We ran LDA on perovskite CaZrO3 ((001) film at -3% biaxial strain, space group P21/m, pseudocubic axes a ≤ b) (remark: the same calculation in PBEsol on the r2SCAN+rVV10 structure missed its lab check) and found that its ε∞ along a is 4.75, its ε∞ along b is 4.63 and its optical dielectric constant along the c axis is 4.77.
We ran r2SCAN on an O atom (bonded to 1 In and 2 Zn at 1.92 to 2.12 Å) in a-InGaZnO (In:Ga:Zn = 3:1:2) (defect-free quenched configuration #3) (remark: such values missed their lab check; a learned potential made the glass) and found that its nuclear quadrupole coupling constant C_Q of ¹⁷O is 2.61 MHz and its asymmetry parameter η of the electric field gradient tensor is 0.46.
We ran HSE06 on a Vac(O) center in ordered Hf0.5Zr0.5O2 (space group Pc) (2Hf+1Zr-coordinated O site (mean 2.11 Å), net spin polarization 0 μB in the +2 charge state and 1 μB in the +1 charge state) (remark: such energies were too low in their lab check) and found that its vertical optical emission energy, conduction band to defect, charge +2 before capture is 0.69 eV and its E_opt (vertical), electron photoionization to the conduction band from charge +1 is 3.03 eV.
When a substrate-free HfO2 film 8 cation layers thick, cut parallel to the (-101) plane of the monoclinic P21/c crystal (O → NH substitution, 3 per 35 Å² on each side) is calculated with r²SCAN+rVV10 (remark: not checked against measurements), the in-plane polar displacement of cations relative to anions at the film centre (magnitude) is 0.057 Å and the size of the out-of-plane polar shift between the cation and anion sublattices in the middle of the film is 0.000 Å.
We ran r²SCAN-D4/SMD//B3LYP-D4 on the aqueous cleavage of the Ge-H bond of GeH2(GeH3)-H (a cluster model of germanium) by HF (3 further explicit waters, etchant at 1 mol/L, direct path with no adduct) (remark: this method missed its lab check; the change with temperature is unreliable; ωB97M-V's barriers for Ge and SiGe are far above those from measured etch rates) and found that its log10 of the pseudo-first-order Eyring rate constant per bond in s⁻¹ at 80 °C and 1 mol/L etchant is -7.6.
When the reaction Ti* + F* + Al(CH3)3(g) → Ti(CH3)* + AlF(CH3)2(g) at a top Ti atom (originally bonded to 4 O and 2 F) on fluorinated anatase TiO2(101), with 10.3 F per nm² (1.16 nm² cell) is calculated with HSE06-D3(BJ)//r²SCAN+rVV10 (remark: not checked against measurements; a state may be metastable), the ligand-uptake reaction energy is -0.28 eV.
We ran scalar-relativistic MP2 on an isolated pair of neutral Mg and Cu atoms (lowest electronic state found, relative to the separate atoms) (remark: not checked against measurements) and found that its interaction potential at an internuclear distance of 0.15 Å is 11624.6 eV, its interaction potential at an internuclear distance of 0.2 Å is 6664.1 eV, its interaction potential at an internuclear distance of 0.25 Å is 4257.6 eV, its interaction potential at an internuclear distance of 0.3 Å is 2786.8 eV, its interaction potential at an internuclear distance of 0.35 Å is 1878.2 eV and its interaction potential at an internuclear distance of 0.4 Å is 1309.8 eV.
When H interstitial inside the layer of free-standing monolayer 1T-ZrS2 is calculated with r²SCAN+rVV10 (remark: depends on the cell's size; the same atoms are lower as another defect; one charge is never the lowest in HSE06 (negative U); such values missed their lab check), the acceptor level (0/1-) above Ev is 0.73 eV, the acceptor level (0/1-) below Ec is 0.81 eV and the vacuum-aligned ε(0/-1) is -6.07 eV.
We ran r²SCAN+rVV10 on free-standing defect-free h-BN monolayer with one Cr adatom, at 6% biaxial tensile strain (at the top of the penetration barrier) and found that its out-of-plane distance from the center plane of the sheet is 0.24 Å, its net Bader charge of Cr is 1.08 e, its Hirshfeld magnetic moment of Cr is 2.06 μB, its total magnetic moment is 2 μB, its nearest-neighbour Cr–N distance is 1.86 Å and its nearest-neighbour Cr–B distance is 1.90 Å.
We ran r2SCAN on As on Au's site at the top of the slip by 1/6[11-2] on (111) in Au (space group Fm-3m) and found that its Bader charge on As at the site closest to the fault plane is 0.22 e, its nearest-neighbor distance of As on the site nearest the fault plane is 2.748 Å, its Q_Bader(As), far from the fault is 0.22 e, its nearest-neighbor distance of As far from the fault is 2.921 Å and its relaxation volume far from the fault is 1.8 Å3.
We ran HSE06 on r²SCAN geometries on an O atom (neighbours In at 2.11 Å (which has 5 O), In at 2.14 Å (4 O), In at 2.18 Å (6 O); 3.23 Å from the defect) at an O vacancy (charge +1; the missing O was bonded to 4 In; nearest metals In at 1.9 Å, In at 2.1 Å, In at 2.3 Å, In at 2.8 Å and Zn at 3.8 Å) in a-InGaZnO (In:Ga:Zn = 3:1:1) (remark: not checked against measurements; a learned potential made the glass; the structure isn't a minimum in HSE06; this form is never the stable one in HSE06) and found that its A_iso(¹⁷O) is -58.0 MHz, its smallest-magnitude principal value of the ¹⁷O hyperfine tensor is -41.8 MHz, its principal ¹⁷O hyperfine coupling constant of intermediate magnitude is -42.1 MHz and its largest-magnitude ¹⁷O A-tensor principal component is -90.2 MHz.
We ran PBEsol on the fcc Rh Σ11[1-10](441)/(-2-25) ATGB (remark: not checked against measurements; a lower structure may exist; the work of separation may be too high; may not be converged; may depend on the cell's size) and found that its work of separation is 4.45 J/m².
We ran transition-state theory with Eckart tunneling on PBE0-D3(BJ)//ωB97X-D3(BJ) on the gas-phase ligand exchange In(CH3)3 + SiH3N(CH3)2 → In(N(CH3)2)(CH3)2 + SiH3CH3 (remark: not checked against measurements) and found that its common logarithm of the high-pressure limiting rate coefficient in cm³ molecule⁻¹ s⁻¹ at 100 °C is -25.3, its common logarithm of the high-pressure limiting rate coefficient in cm³ molecule⁻¹ s⁻¹ at 200 °C is -23.5, its common logarithm of the high-pressure limiting rate coefficient in cm³ molecule⁻¹ s⁻¹ at 300 °C is -22.2 and its common logarithm of the high-pressure limiting rate coefficient in cm³ molecule⁻¹ s⁻¹ at 400 °C is -21.3.
When an In atom (neighbours O at 2.04, 2.06, 2.09 and 2.10 Å; nearest metal In at 3.29 Å; 2.84 Å from the defect) at interstitial H (charge +1; as a hydroxyl; nearest metals In at 2.7 Å, In at 2.8 Å, In at 3.1 Å, In at 3.2 Å and In at 3.2 Å) in amorphous-phase In2O3 is calculated with HSE06 on r²SCAN geometries (remark: such values missed their lab check, which had only other elements; a learned potential made the glass; includes a lasting rearrangement of the glass), the ¹¹⁵In quadrupolar coupling constant C_Q is -242 MHz and the asymmetry parameter η of the electric field gradient tensor is 0.55.
When the reaction C2H2* → 2 CH* on Ir(111) precovered with 16.5 Si per nm² (1.03 nm² cell) is calculated with harmonic transition-state theory on RPBE//rev-vdW-DF2 (remark: the surface itself rearranges; the layer has a lower arrangement that the search missed; the layer is metastable), the base-10 logarithm of the forward reaction rate constant in s⁻¹ at 200 °C is -6.3, the base-10 logarithm of the forward reaction rate constant in s⁻¹ at 300 °C is -2.8 and the base-10 logarithm of the forward reaction rate constant in s⁻¹ at 400 °C is -0.3.
When an O atom (bonded to 2 O) of intact adsorbed O3 on bare NiSi (010) substrate (Pnma axes, b < a, c) (at a coverage of 0.89/nm²) is calculated with RPBE ΔSCF on r²SCAN+rVV10 geometries (remark: not checked against measurements; the thin slab distorts; the surface is metastable, as it has a lower form; at best metastable, as a reacted form is lower), the core-level O 1s binding-energy shift (relative to O bonded to 2 O in gaseous O3, after adding the adsorbate-free surface's work function) is -9.90 eV.
We ran ωB97M-V//ωB97X-D3(BJ) on the electron-attachment-induced fragmentation of vapor-phase RuCl(CO)4 into Ru(CO)4⁻ and neutral Cl (remark: not checked against measurements; far from the other functionals) and found that its thermodynamic threshold (T = 0 K) is 1.25 eV.
When Mo(111) with adsorbed BBr3 is calculated with detailed balance with unit sticking on r²SCAN+rVV10//rev-vdW-DF2 (remark: the same calculation in rev-vdW-DF2 missed its lab check on binding energies; some starts fell apart, so it may be short-lived), the log10 k_des(200 °C) in s⁻¹ is -19.2, the log10 k_des(300 °C) in s⁻¹ is -13.0 and the log10 k_des(400 °C) in s⁻¹ is -8.8.
When an O atom (bonded to 3 Al at 1.79 to 1.82 Å; 2.4 Å from the defect's centre; 5.0 Å into the amorphous Al2O3 from the interface) at an O vacancy (charge +2; 4.2 Å into the amorphous Al2O3 from the interface) in a stack of amorphous Al2O3 on amorphous In3GaZn2O8 is calculated with HSE06 ΔSCF (remark: atoms' shifts narrowly missed their lab check; one small model of the interface; includes a wider rearrangement of the stack; includes this model's interface dipole), the ΔBE(O 1s) vs. the interior mean of defect-free amorphous In3GaZn2O8 is 1.97 eV.
When the gas-phase reaction TiCp2Cl2 + H2O → TiCp2Cl(OH) + HCl is calculated with ωB97M-V//PBE0-D3(BJ) (remark: not checked against measurements; the barrier from the reactants' complex may be much higher), the single-step enthalpy of the transition state relative to separated reactants at 298 K is 89.1 kJ/mol, the single-step activation free energy from separated reactants at 298 K and 1 bar is 137 kJ/mol, the single-step activation free energy from separated reactants at 500 K and 1 bar is 170 kJ/mol and the single-step activation free energy from separated reactants at 700 K and 1 bar is 203 kJ/mol.
When the reaction Al* + 3 F* + 2 HCl(g) → Al vacancy + AlFCl2(g) + 2 HF(g) at a top Al atom (originally bonded to 5 F) on α-AlF3(11-20) (1.39 nm^2 surface supercell) is calculated with HSE06-D3(BJ)//r²SCAN+rVV10 (remark: r2SCAN+rVV10 missed its lab check on which materials etch), the overall reaction energy per atom removed is 4.22 eV.
We ran RPBE + Boltzmann transport on LiBi (space group P4/mmm) (remark: the same calculation in r2SCAN missed its lab check) and found that its electron mean free path λ along a at 295 K, from the ρλ product and the phonon-limited resistivity is 8.63 nm, its electron mean free path in the c direction at 295 K, as the ρλ product over the electron-phonon resistivity is 6.50 nm, its current-weighted average electronic mean free path in the a direction at 295 K is 8.80 nm and its c-axis electron mean free path at 295 K (current-weighted average) is 7.37 nm.
When the reaction Ta(N(CH3)2)5(NH2)* → Ta(N(CH3)2)5* + NH2* on N-terminated ε-TaN(10-11) is calculated with harmonic transition-state theory on r²SCAN+rVV10//rev-vdW-DF2 (remark: the same calculation in rev-vdW-DF2 missed its lab check on barriers), the base-10 logarithm of the forward reaction rate constant in s⁻¹ at 200 °C is 4.2, the base-10 logarithm of the forward reaction rate constant in s⁻¹ at 300 °C is 5.7, the base-10 logarithm of the forward reaction rate constant in s⁻¹ at 400 °C is 6.7 and the 300 °C reverse rate constant per site at unit coverages, log10(k/s⁻¹) is -6.5.
When an In atom (with a share of the trapped electrons; neighbours O at 2.15, 2.21, 2.23, 2.24 and 2.30 Å; nearest metal In at 2.90 Å; 4.12 Å from the defect) at interstitial H (charge -1; as a hydroxyl; nearest metals In at 2.6 Å, In at 2.6 Å, In at 2.7 Å, Ga at 2.8 Å and In at 2.8 Å) in amorphous In-Ga-Zn oxide (In:Ga:Zn = 2:2:1) is calculated with r2SCAN (remark: a learned potential made the glass; it may ionize in a larger cell; metals trap two of the electrons, and in HSE06 such forms are almost never as stable as charge +1), the excess s-electron population in the atomic sphere over that of the same atom in the absence of the defect is 0.07.